First-principles data

ωB97M-V//ωB97X-D3(BJ) run on gaseous Re(OH)4, name: tetrahydroxorhenium (remark: spin-contaminated) finished: Re 5d weight in the hole orbital created by vertical ionization = 71 %, O 2p weight in the hole orbital created by vertical ionization = 16 %, H 1s weight in the hole orbital created by vertical ionization = 6 %, root-mean-square radius of the orbital emptied on vertical ionisation = 1.4 angstrom